Calculated properties

CoCu3 (space group I4/mmm) | DFT-PBEsol | volume: 11 Å³/atom
Ga3AlO6 (space group Cmc21) | MS0 (remark: doubtful: it includes the strain energy of another functional's geometry) | formation energy: -2.2 eV/atom